Calculated properties

formula	system	functional	remark	result
a-Si<sub>3</sub>N<sub>4</sub> with 4.3 NH<sub>2</sub>/nm² and 4.3 NH/nm²	reaction N-[C2H6ClSi]* + HfCl4 → N-HfCl3* + [C2H6ClSi]Cl at a full inhibitor layer of dichlorodimethylsilane (bound by SiMe2Cl2 + H* → SiC2H6Cl* + HCl; 2.6 per nm²), less one molecule per cell,, 1.16 nm² cell	ωB97M-V//r2SCAN+rVV10	not checked against measurements; an unconfirmed saddle; its edge-sharing tetrahedra may be unusually reactive; one patch of a glass that a learned potential made; the slab has a lower form	apparent barrier (transition state vs. separated reactants) 1.52 eV; surface reaction barrier starting from the adsorbed state 3.37 eV
amorphous Al<sub>2</sub>O<sub>3</sub> with 7.2 OH/nm²	reaction O-H* + MoF6 → O-MoF5* + HF at a full inhibitor layer of (dimethylamino)trimethylsilane (bound by SiMe3(NMe2) + H* → SiC3H9* + C2H7N; 2.7 per nm²), less one molecule per cell,, 1.11 nm² cell	optB88-vdW//r2SCAN+rVV10	not checked against measurements; one patch of a glass that a learned potential made; the slab has a lower form	apparent barrier (transition state vs. separated reactants) -0.30 eV; surface reaction barrier starting from the adsorbed state 0.66 eV; TS energy on the inhibited surface relative to that on the uninhibited surface, each at its best site 0.63 eV; ΔE, separated reactants → adsorbed products -1.59 eV; energy of the separated products relative to the separated reactants -1.21 eV
clean Ru(0001) surface	reaction Hf(MeCp)2Me(OMe) → Hf(MeCp)2(OMe)* + Me* (Hf(MeCp)2Me(OMe) = methoxo(methyl)bis(methylcyclopentadienyl)hafnium) at a full inhibitor layer of butylphosphonic acid (bound by BuPO3H2 → PC4H10O3* + ½ H2; 5.7 per nm²), less one molecule per cell,, 1.57 nm² cell	optB88-vdW//r2SCAN+rVV10	not checked against measurements; a surface atom is drawn up, over an unknown barrier; from a constrained structure, not a true saddle; its electronic state is in doubt; the reference layer relaxed to a lower form	apparent barrier (transition state vs. separated reactants) 6.48 eV; surface reaction barrier starting from the adsorbed state 7.57 eV; TS energy on the inhibited surface relative to that on the uninhibited surface, each at its best site 7.79 eV
amorphous SiO<sub>2</sub> with 4.1 OH/nm²	reaction O-H* + MoO2Cl2 → O-MoO2Cl* + HCl at a full inhibitor layer of methanesulfonic acid (bound by MeSO3H + OH* → CH3SO3* + H2O; 3.4 per nm²), less one molecule per cell,, 1.45 nm² cell	optB88-vdW//r2SCAN+rVV10	not checked against measurements; one patch of a glass that a learned potential made; the slab has a lower form	apparent barrier (transition state vs. separated reactants) 0.22 eV; surface reaction barrier starting from the adsorbed state 1.05 eV; ΔE, separated reactants → adsorbed products 0.19 eV; energy of the separated products relative to the separated reactants -0.11 eV
amorphous HfO2 with 6.7 OH per nm²	reaction Hf(NEtMe)4 → HfC12H32N4(H)* (in which the surface's O-H bond parts, with what it took from the surface in brackets; Hf(NEtMe)4 = tetrakis(ethylmethylamido)hafnium) at a full inhibitor layer of bis(dimethylamino)dimethylsilane (bound by SiMe2(NMe2)2 + H* → SiC4H12N* + C2H7N; 1.7 per nm²), less one molecule per cell,, 1.19 nm² cell	r2SCAN+rVV10	not checked against measurements; one patch of a glass that a learned potential made	apparent barrier (transition state vs. separated reactants) -1.43 eV; TS energy on the inhibited surface relative to that on the uninhibited surface, each at its best site 0.18 eV
clean W(110) surface	reaction MoO2Cl2 → MoO2Cl* + Cl* at a full inhibitor layer of butanal (bound by butanal → C4H7O* + ½ H2; 4.0 per nm²), less one molecule per cell,, 1.48 nm² cell	rev-vdW-DF2//r2SCAN+rVV10	not checked against measurements; an unconfirmed saddle	apparent barrier (transition state vs. separated reactants) -3.57 eV; surface reaction barrier starting from the adsorbed state 0.10 eV
clean Cu(111) surface	reaction CoCp2 → Co(C5H5)* + C5H5* (CoCp2 = bis(cyclopentadienyl)cobalt) at a full inhibitor layer of butanethiol (bound by BuSH → C4H9S* + ½ H2; 6.1 per nm²), 1.48 nm² cell	optB88-vdW//r2SCAN+rVV10	not checked against measurements; a surface atom is drawn up, over an unknown barrier; from a constrained structure, not a true saddle	apparent barrier (transition state vs. separated reactants) 2.59 eV; surface reaction barrier starting from the adsorbed state 3.09 eV; TS energy on the inhibited surface relative to that on the uninhibited surface, each at its best site 1.97 eV
TiN(100) (clean surface)	reaction [C5H7O2]* + Mo(PhEt)2 → [C5H7O2]Mo(PhEt)* + PhEt (Mo(PhEt)2 = bis(ethylbenzene)molybdenum) at a full inhibitor layer of acetylacetone (enol) (bound by Hacac → C5H7O2* + ½ H2; 3.4 per nm²), 1.78 nm² cell	r2SCAN+rVV10	not checked against measurements; a higher saddle may lie on the way; from a constrained structure, not a true saddle	apparent barrier (transition state vs. separated reactants) 3.62 eV; surface reaction barrier starting from the adsorbed state 4.30 eV
amorphous Ta2O5 with 4.7 OH per nm²	reaction O-H* + HfCl4 → O-HfCl3* + HCl at a full inhibitor layer of aniline (bound by aniline + OH* → C6H6N* + H2O; 3.9 per nm²), less one molecule per cell,, 1.27 nm² cell	ωB97M-V//r2SCAN+rVV10	not checked against measurements; one patch of a glass that a learned potential made; the slab has a lower form	apparent barrier (transition state vs. separated reactants) -0.29 eV; surface reaction barrier starting from the adsorbed state 1.02 eV; TS energy on the inhibited surface relative to that on the uninhibited surface, each at its best site 1.08 eV; ΔE, separated reactants → adsorbed products -0.80 eV; energy of the separated products relative to the separated reactants -0.60 eV
organosilicate glass (SiCOH) with two methyl groups to three Si (modelled as Si27C18O45H54)	reaction Si-O + HF → Si-F + H-O of one molecule with one Si-O bond, at one 1.63 Å bond picked as typical, with the attacked Si bonded to 3 O and 1 C, and the leaving O to 2 Si at an angle of 148° to the bond	rev-vdW-DF2 on r2SCAN+rVV10 geometries	barely checked against measurements; the glass is a bond-switching model; probably about 0.2 eV too low, to judge by coupled cluster on molecules; the highest of 2 saddles	energy of the transition state with respect to the separated reactants (free molecule and glass) 0.98 eV; ΔE‡ relative to the molecule's lowest minimum beside the bond 0.59 eV
Cu<sub>2</sub>O(100) slab with 5.6 bridge-bonded OH per nm² (native Cu oxide model)	reaction O-[C3H9Si]* + MoCl5 → O-MoCl4* + [C3H9Si]Cl at a full inhibitor layer of (dimethylamino)trimethylsilane (bound by SiMe3(NMe2) + H* → SiC3H9* + C2H7N; 2.8 per nm²), 1.43 nm² cell	HSE06-D3(BJ)//r2SCAN+rVV10	not checked against measurements; an unconfirmed saddle; its electronic state is in doubt	apparent barrier (transition state vs. separated reactants) 1.94 eV
m-ZrO<sub>2</sub>(-111) hydroxylated with 4.5 bridging OH nm⁻²	reaction OH* + aniline → NHPh* + H2O, 1.33 nm² cell	HSE06-D3(BJ)//r2SCAN+rVV10	r2SCAN+rVV10 missed its lab check on barriers	apparent barrier (transition state vs. separated reactants) -1.37 eV